Calculated properties

r2SCAN gives SmHoMn2Fe2Ge2C2 (Cm) (remark: 4f moments left out) a net magnetic moment μ of 0.00 μB/atom.

PBEsol predicts that MoFe3Al6Si2 (P4/nmm) (remark: the magnetic order is undecided) has a net magnetic moment μ of 0.01 μB/atom.

r2SCAN+U gives CuFeSc2O6 (Ibca) a net magnetic moment μ of 0.00 μB/atom.

r2SCAN+rVV10 predicts that BiCrBPTe6 (P-1, triclinic) (remark: the magnetic order is undecided) has a net magnetic moment μ of 0.30 μB/atom.

r2SCAN predicts that InTi4N3 (R-3m, rhombohedral) has a net magnetic moment μ of 0.00 μB/atom.

r2SCAN predicts that TiWSi (Fddd, orthorhombic) has a net magnetic moment μ of 0.00 μB/atom.

r2SCAN gives CaIn (Pm-3m) a net magnetic moment μ of 0.00 μB/atom.

rev-vdW-DF2 gives ScSn2SbS6 (P1, triclinic) a net magnetic moment μ of 0.00 μB/atom.